Within DFT-r2SCAN, TlBi2Se4 in R-3m (element: Bi) is found to have an average Bi 4f7/2 screening shift of 0.09 eV.